VNi6Ge6 [P6/mmm] was studied in PBEsol, where its density of electronic states g(E) within roughly 0.4 eV on either side of the Fermi level equals 0.581 states/eV per atom, its spin polarization P close to the Fermi level equals -11.57 %, its modulus of rigidity (Hill average) equals 78.75 GPa, its Hill-averaged Young's modulus equals 204.6 GPa, its elastic stiffness c11 equals 249.0 GPa and its elastic stiffness c12 equals 115.5 GPa.
Within r²SCAN, PdNiAgIn2 [P3m1] is found to have a density of electronic states g(E) within roughly 0.4 eV on either side of the Fermi level of 0.466 states/eV per atom.